{"compound": "indium aluminum germanide (InAl2Ge2)", "space_group": "P-3m1, trigonal", "method": "r2SCAN", "absolute value of the nuclear quadrupole coupling constant of aluminum [MHz]": 3.09, "frequency of the uppermost Al NQR line [MHz]": 0.928, "Ge-site Vzz [×10²¹ V/m²]": 4.29, "asymmetry parameter of the electric field gradient at Ge": 0.00, "absolute value of the nuclear quadrupole coupling constant of germanium [MHz]": 20.3, "frequency of the uppermost Ge NQR line [MHz]": 3.39}
{"compound": "MgScInS4", "space_group": "Imma", "method": "r2SCAN", "formation energy per atom [eV/atom]": -1.54}
{"compound": "HfZrTiNi3PdAs4", "space_group": "Pm, monoclinic", "method": "r2SCAN", "5d-projected electron count per Hf site in the occupied bands": 3.1, "centre of gravity of the occupied Hf 5d states with respect to the Fermi energy [eV]": -3.30, "4d-projected electron count per Zr site in the occupied bands": 3.2, "centre of gravity of the occupied Zr 4d states with respect to the Fermi energy [eV]": -3.08, "3d-projected electron count per Ti site in the occupied bands": 3.0, "centre of gravity of the occupied Ti 3d states with respect to the Fermi energy [eV]": -2.27}
{"compound": "calcium yttrium bismuth oxide (Ca2YBiO6)", "space_group": "R-3, rhombohedral", "method": "r2SCAN", "avg. Bader vol. (Ca) [Å^3]": 12.6, "avg. Bader vol. (Y) [Å^3]": 12.4, "avg. Bader vol. (Bi) [Å^3]": 12.3, "avg. Bader vol. (O) [Å^3]": 15.5}
{"compound": "Ca2NbVO6", "space_group": "P21/c", "method": "r2SCAN+U", "energy separation to the next valence band of the same spin [eV]": 0.01}
{"compound": "barium cerium tungsten oxide (Ba2CeWO6)", "space_group": "P-1, triclinic", "method": "r2SCAN+U", "5d-projected electron count per W site in the occupied bands": 3.2, "barycentre of the filled part of the W 5d band referenced to the valence band edge Ev [eV]": -5.91, "2p-projected electron count per O site in the occupied bands": 5.0, "barycentre of the filled part of the O 2p band referenced to the valence band edge Ev [eV]": -4.69}
{"compound": "CaPb2O2Br2", "space_group": "C2/m, monoclinic", "method": "r2SCAN+rVV10", "formation energy per atom [eV/atom]": -1.80}
{"compound": "potassium copper oxide (K4Cu3O6)", "space_group": "C2/m, monoclinic", "method": "r2SCAN", "saturation magnetic polarisation Js [T]": 0.054, "P(EF) [%]": 100}
{"compound": "indium hafnium fluoride (In2HfF6)", "space_group": "P-3m1, trigonal", "method": "r2SCAN", "2p-projected electron count per F site in the occupied bands": 5.5, "barycentre of the filled part of the F 2p band referenced to the valence band edge Ev [eV]": -6.07}
{"compound": "Sr2NiZn2", "space_group": "C2/m", "method": "r2SCAN", "elastic constant C46 [GPa]": 1.8}
{"compound": "BaGe2As2", "space_group": "P42mc, tetragonal", "method": "HSE06", "calculated Eg^dir [eV]": 0.89, "calculated energy gap including spin-orbit interaction [eV]": 0.70}
{"compound": "Cu-Zn-Al compound CuZnAl", "space_group": "P21/m, monoclinic", "method": "r2SCAN", "width of the energy range where the principal components of Re ε differ in sign [eV]": 0.00, "mean interband ε″ (800–2500 nm)": 70}
{"compound": "SrCoNpO5", "space_group": "C2/c", "method": "r2SCAN+U", "volume per atom [Å3/atom]": 15.2}
{"compound": "Ba3(SH)4S", "space_group": "P-3m1, trigonal", "method": "HSE06", "calculated Eg^dir [eV]": 4.02, "calculated energy gap including spin-orbit interaction [eV]": 3.80}
{"compound": "KBaYB6O12", "space_group": "R3, rhombohedral", "method": "r2SCAN", "2p-projected electron count per B site in the occupied bands": 1.1, "barycentre of the filled part of the B 2p band referenced to the valence band edge Ev [eV]": -4.59, "2p-projected electron count per O site in the occupied bands": 4.9, "barycentre of the filled part of the O 2p band referenced to the valence band edge Ev [eV]": -2.56}
{"compound": "ordered Ba0.5Sr0.5Br2", "space_group": "R-3m, rhombohedral", "method": "r2SCAN", "bandgap (r2SCAN, SOC not included) [eV]": 5.04}